Simulation summary

| formula | space group | theory | result |
|---|---|---|---|
| rhombohedral Cu2TeBr6 | #148 | r2SCAN+rVV10 | bulk over shear modulus 2.12; longitudinal sound speed 2.55 km/s; transverse sound speed 1.37 km/s; mean sound speed 1.53 km/s; Debye temperature 151 K; minimum lattice thermal conductivity 0.32 W/(m K) |
| orthorhombic CuGaSeS | #24 | r2SCAN | electron mass (along c) 0.14 m_e; electron mass (along a) 0.14 m_e; electron mass (along b) 0.15 m_e |